Computed values

CuIrS2 (C2/m), (100) surface, 11.7 Å thick layer by BLYP → EA 3.18 eV
YS2 (C2/m), Zr_{Y}, 1 in every 8 substituted by HSE06 → theoretical maximum bandgap in the neighbourhood of the Fermi energy 1.808 eV, theoretical electronic gap between occupied and empty levels 0.624 eV, net μ_spin per cell 1 μ_B, maximum site-projected spin moment 0.539 μ_B